Compound	System	Method	Remark	Result
encounter complex of MoI4 and NH3 en route to the oxidative-addition product MoH(NH2)I4 in the gas phase	triplet electronic state	PBE0-D3(BJ)//ωB97X-D3(BJ)	not checked against measurements	enthalpy at 298 K relative to the separated reactants -93.9 kJ/mol
gas-phase reaction HfF2Cl2 → HfFCl2 + F	-	PBE0-D3(BJ)	not checked against measurements	bond dissociation enthalpy at 298 K 646.1 kJ/mol; reaction entropy at 298 K and 1 bar 142 J/(mol K)
reaction MoH2(Cp)* → MoH2* + (Cp)* on Mo(111)	-	harmonic transition-state theory on r²SCAN+rVV10//rev-vdW-DF2	the same calculation in rev-vdW-DF2 missed its lab check on barriers	log10 of the forward rate constant in s⁻¹ (200 °C) 4.4; log10 of the forward rate constant in s⁻¹ (300 °C) 5.9; log10 of the forward rate constant in s⁻¹ (400 °C) 6.9; log10 of the backward rate constant in s⁻¹ (300 °C, per site at unit coverages) 6.2
second intermediate species formed as H3PO4 splits the silicon–germanium bond of Si(GeH3)(OH)2-GeH3 (a cluster mimicking SiGe) in aqueous solution	3 further explicit waters, etchant at 1 mol/L, associative path; at this point: with the bond broken and a new group on the center	ωB97M-V/SMD//B3LYP-D4	-	intrinsic atomic orbital charge on the central Si 1.54 e; intrinsic atomic orbital charge on the leaving Ge -0.27 e